reaction Ru(tmm)(CO)3* + O* → Ru(CH2C(CH)CH2)(CO)3* + OH* on Ru(0001) precovered with 5.0 O per nm², 1.59 nm² cell, tmm: trimethylenemethane by optB88-vdW//rev-vdW-DF2 (remark: the same calculation in rev-vdW-DF2 missed its lab check on clean surfaces' barriers) → activation energy Ea (reference: reactants adsorbed separately) 1.45 eV
the reaction MoF5* + B* → MoF4* + BF* on Mo(110) precovered with 23.2 B per nm², 1.12 nm² cell by RPBE//rev-vdW-DF2 (remark: a ligand has nearly left the adsorbed molecule; the barrier may be too high, as the path starts above the reactants' lowest state; only an estimate, as no saddle converged) → activation energy Ea (reference: reactants adsorbed separately) 1.42 eV